Si2S3Se in Cm
functional: r2SCAN+D4
mean electronic relative permittivity: 4.036
long-wavelength refractive index (mean over directions): 2.009

Rb2ZrBr5Cl in I4mm
functional: DFT-PBEsol
mean electronic relative permittivity: 3.563
long-wavelength refractive index (mean over directions): 1.888
birefringence (extraordinary less ordinary index): -0.034

LiAgSb2O4 in Pm
functional: DFT-PBEsol
mean electronic relative permittivity: 5.551
long-wavelength refractive index (mean over directions): 2.356

potassium rubidium lithium telluride KRb3Li4Te4 in I4mm
functional: DFT-PBEsol
mean electronic relative permittivity: 4.594
long-wavelength refractive index (mean over directions): 2.143
birefringence (extraordinary less ordinary index): -0.089